A surface Al atom (bonded to 3 O, and to N of the adsorbate; 0.4 Å above the adsorbate-free surface's top heavy atom) beside intact adsorbed SiH2(NMe2)2 on clean (0001) face of Al₂O₃ in the alpha phase (surface coverage 0.73 nm⁻²) was studied in PBEsol ΔSCF on r2SCAN+rVV10 geometries (remark: its lab check passed, but had no case like this; partly dissociated, with a bond stretched by over 18%; a bond of the surface opens), where its Al 2p3/2 binding energy shift relative to the substrate peak equals -0.21 eV.